DFT results

one-shot HSE06 on r2SCAN+rVV10 orbitals and geometries gives a free-standing (001) film of 6 cation layers cut from monoclinic (P21/c) ZrO2 (2×1 cell, bare, doped with 1 Sr for Zr and 1 O vacancy per 54 Å² cell, dopants in the second cation layer) (remark: not checked against measurements) a ΔE_sol (host + rock-salt SrO → doped host + monoclinic ZrO2) of 0.181 eV per Sr.
r2SCAN+rVV10 gives a vacuum-separated Hf0.5Zr0.5O2 (101) slab containing 6 cation planes and constructed from the tetragonal structure (space group P42/nmc) (indexed on a 3.6 × 3.6 × 5.2 Å cell, Hf and Zr in alternate planes, with 2 H2O taken up on each face, doped with 1 Sr for Hf and 1 O vacancy per 45 Å² cell, dopants in the second cation layer at the face with the higher vacuum level before doping) (remark: not checked against measurements; includes a lasting rearrangement of the host) a ΔE_sol (host + rock-salt SrO → doped host + monoclinic HfO2) of -0.454 eV per Sr.